{"compound": "amorphous Si₂N₂O (1.7 NH₂/nm², 3.4 OH/nm², 3.4 NH/nm²)", "system": "reaction GeH4 → GeH3* + H* (with the H going to the surface's N or O, opening one of the surface's Si-N bonds), A = 1.18 nm² per cell", "method": "HSE06-D3(BJ)//r2SCAN+rVV10", "remark": "not checked against measurements; its edge-sharing tetrahedra may be unusually reactive; one patch of a glass that a learned potential made; the slab has a lower form", "reaction energy from the separated reactants to the adsorbed products [eV]": -0.26}